CaRuCoAs2 in I-4m2
functional: LDA
remark: doubtful: it includes the strain energy of another functional's geometry
E_form: -0.63 eV atom⁻¹

AcBr2I in Cmcm, neutral bromine antisite on the iodine site, calculated in a cell of 24 atoms
functional: r2SCAN+D3(BJ)
average outward displacement of the defect's nearest neighbors: -0.017 Å
largest displacement of a host atom: 0.072 Å

InGaAl2O6 in R3m, silicon-on-indium substitution, sublattice concentration 1/4
functional: r2SCAN
remark: doubtful
ΔE_sub: -0.74 eV

SrTa2O6 in P4/mmm, neutral Sr vacancy, 36-atom cell
functional: r2SCAN
average outward displacement of the defect's nearest neighbors: 0.070 Å
largest displacement of a host atom: 0.076 Å

Hf3S4Te2 in C2/m, sheet, 2L
functional: r2SCAN+SOC
N(E) within ~0.2 eV of EF: 0.108 states/eV per atom

Sc2N in P63mc, (11-20) surface, 4.8 Å film
functional: HISS
WF: 3.11 eV

Au6AgSn8 in R-3, (11-20) surface, 8.1 Å film
functional: HSE06
remark: doubtful: it includes the strain energy of another functional's geometry
surface energy γ: 0.54 J/m2

La3Ni3Ge2 in Cmcm, (010) surface, 10.3 Å film
functional: optB88-vdW
WF: 1.78 eV